Simulation summary

crystal & space group & case & functional & remark & highest Γ-point phonon frequency [1/cm] \\
\hline
Ga2Al2P3Sb & C2 & - & r²SCAN & without LO-TO splitting & 434 \\
NaLi3B2F10 & C2/m & - & r²SCAN & without LO-TO splitting & 1095 \\
La4Mg3Ga & R-3m & at 1 GPa & GGA-PBEsol & without LO-TO splitting & 216 \\
CuZnGe & F-43m & - & SevenNet-l3i5 (machine-learned potential) & without LO-TO splitting & 188 \\
Mg2LaAg & F-43m & - & optB86b-vdW & without LO-TO splitting & 219 \\
CsAlS2 & C2/c & +0.8% uniaxial strain along [010] & r²SCAN & without LO-TO splitting & 525 \\
YZrF6 & Fm-3m & - & GGA-PBEsol & without LO-TO splitting & 533 \\
Sc2In2GaN5 & C2/m & - & r²SCAN & without LO-TO splitting & 620 \\
Mg4PtCu & I422 & - & GGA-PBEsol & without LO-TO splitting & 277 \\
Sr2FeAuP2 & P-6m2 & - & HISS & not the ground state; doubtful: the run may have ended in a false, metastable or unconverged electronic or spin state; without LO-TO splitting & 292 \\
HfPdTe4 & P-3m1 & - & PET-OMat-S (machine-learned potential) & without LO-TO splitting & 190 \\
GaAl4PAs4 & Imm2 & - & GGA-PBEsol & without LO-TO splitting & 423 \\
AgAlSO5 & C2/c & - & MACE-MPA-0 (machine-learned potential) & without LO-TO splitting & 1049 \\
VFe3Se4 & P-43m & - & r²SCAN & doubtful; without LO-TO splitting & 294 \\
BaTaNbO6 & Cm & - & MACE-MPA-0 (machine-learned potential) & without LO-TO splitting & 794 \\
YGe3 & Cmcm & - & HSE & without LO-TO splitting & 256 \\
CoPS & Pmn21 & +1% uniaxial strain along [100] & GGA-PBEsol & without LO-TO splitting & 462 \\
MoBr6 & R-3 & at 8 GPa & rVV10 & without LO-TO splitting & 246 \\
ordered Sc0.5Ga0.5N & R-3m & -2% uniaxial strain along [0001] & r²SCAN & without LO-TO splitting & 667 \\
Pt3SSe2Te3 & P3m1 & - & rev-vdW-DF2 & without LO-TO splitting & 275 \\
Ba2VO4 & I4/mmm & +1% biaxial strain in the (100) plane & GGA-PBEsol & without LO-TO splitting & 492 \\
Cd2PdPtH8 & C2/m & - & GGA-PBEsol & without LO-TO splitting & 2018 \\
Sr2CN2BrI & Cm & - & r²SCAN & without LO-TO splitting & 2027 \\
In2GaF5 & I4mm & +2% uniaxial strain along [110], other dimensions held & rVV10 & without LO-TO splitting & 557 \\